Simulation summary

Task: estimate the PET-OMAD-S (machine-learned potential) result for TaNi2In (Fm-3m).
Answer: longitudinal speed of sound in a polycrystal 4.614 km/s, transverse speed of sound in a polycrystal 2.116 km/s and elastic Debye temperature 293.3 K

Q: What does optB88-vdW give for Cu2ZnZrSe4 (I-42m) (remark: doubtful)?
A: The hole mass (harmonic mean over directions) is 1.874 m_e.